Ru (space group Fm-3m, No. 225), under a constant hydrostatic tension of 2 GPa, in shear on (111) along [11-2], other stresses relaxed, stress and strain counted from the hydrostatic state / r2SCAN meta-GGA / separation of the neighboring ruthenium atoms pulled apart most when sheared to 0% strain: 2.682 Å / separation of the neighboring ruthenium atoms pulled apart most when sheared to 1.4% strain: 2.698 Å / separation of the neighboring ruthenium atoms pulled apart most when sheared to 3.5% strain: 2.723 Å / separation of the neighboring ruthenium atoms pulled apart most when sheared to 7% strain: 2.768 Å
adsorbate-free θ-phase TaN(0001) with Ta as the top layer, ordered monolayer of the thiol C10H5F17S (R-SH → RS* + ½ H2, R = 1H,1H,2H,2H-perfluorodecyl), 3.36 molecules per nm², 1 per cell / BEEF-vdW on rev-vdW-DF2 geometries (remark: not checked against measurements) / substrate workfunction (WF) before SAM deposition: 5.26 eV
Ga-Zn-O in the amorphous phase (Ga:Zn at. ratio 1:2), Zn atom (bonded to 4 O; 3.38 Å from the defect) at an O vacancy (charge +2; the missing O was bonded to 1 Ga and 2 Zn; nearest metals Zn at 2.0 Å, Ga at 2.0 Å, Zn at 2.2 Å, Ga at 3.2 Å and Zn at 3.2 Å) / LAK on r²SCAN geometries (remark: such values missed their lab check; a learned potential made the glass; includes a lasting rearrangement of the glass) / zinc-67 quadrupolar coupling C_Q: 20.1 MHz
an adlayer of CH3O on Co/Si-terminated CoSi2(110), 1.21 nm² cell / rev-vdW-DF2 (remark: the surface itself rearranges) / Φ at 10.7 adsorbates per nm²: 2.80 eV / layer-averaged Bader charge of the adsorbates at a surface density of 10.7 nm⁻²: -0.79 e